According to HSE06+D3(BJ)-ATM, CdZnSeTe (R3m) (-3.6% biaxial strain in the (10-10) plane, other dimensions held) has a calculated E_g of 1.69 eV.